Computed values

As measured, ZnSe (zincblende, F-43m) has a formation enthalpy of -163.2 kJ/mol (300 K). ZnSe [P4$_{2}$/mnm] was studied in r2SCAN+D3(BJ) (remark: doubtful: it includes the strain energy of another functional's geometry), where its formation energy equals -0.77 eV per atom.

Within r2SCAN, MgS$_{2}$ [Pa$\bar{3}$] (+2% equibiaxial strain in (001)) is found to have an energy relative to the unstrained cell of 6.067 meV/atom and a mean in-plane stress, positive in tension of 2.545 GPa.

Within HISS+SOC, Al$_{2}$In$_{2}$N$_{3}$As [Cm] (remark: doubtful) is found to have a calculated band gap of 0.38 eV.

Within LDA, Zr3CuZn2 [P4/mmm] is found to have a density of states within about 0.2 eV of the Fermi level of 0.728 states/eV per atom.

C$_{6}$N$_{4}$ [P2$_{1}$/c] (at p = 2 GPa) was studied in rVV10, where its calculated band gap equals 1.81 eV.

Al$_{5}$N$_{2}$P$_{2}$As [Imm2] (cell parameters taken from Ga$_{5}$N$_{2}$P$_{2}$As) was studied in EV93, where its calculated smallest direct gap equals 1.641 eV.

Within r2SCAN, LiTiRhPb [F-43m] (at 5 GPa) is found to have a lowest optical phonon at the zone centre (negative if imaginary) of 173.4 cm⁻¹, a mean electronic relative permittivity of 20.54, a long-wavelength refractive index (mean over directions) of 4.532 and a birefringence (extraordinary less ordinary index) of 0.000.

Experiment gives InAgSe2 (I-42d) a = 6.102, c = 11.69 Å (chalcopyrite, 298 K) and a density of 5.81 g/cm³ (chalcopyrite, X-ray). chalcopyrite InAgSe$_{2}$ was studied in HSE06, where its lattice constant a equals 6.169 Å, its lattice constant c equals 11.89 Å, its density equals 5.587 g/cm³, its mean distance to the nearest neighbour equals 2.622 Å, its shortest distance from Ag to its first shell of neighbours equals 2.675 Å and its longest distance from Ag to its first shell of neighbours equals 2.675 Å.

GaLiSTe [I2$_{1}$2$_{1}$2$_{1}$] was studied in r2SCAN+D3(BJ)-ATM, where its hole mass (harmonic mean over directions) equals 0.448 m_e.

Within WC, Au3Ge [Pm-3m] is found to have a formation energy of 0.08 eV per atom.

Pd$_{4}$Nb [I4/m] was studied in HSE06, where its volume equals 15.2 Å³ per atom.

In the lab, unstrained GaP0.2As0.8 (alloy, F-43m) shows a band gap of 1.65 eV (300 K, direct, electroreflectance). Within HSE06, Ga$_{5}$PAs$_{4}$ [I$\bar{4}$m2] (-0.8% equibiaxial strain in (001)) is found to have a calculated smallest direct gap of 1.594 eV, an energy relative to the unstrained cell of 1.180 meV/atom and a mean in-plane stress, positive in tension of -1.068 GPa.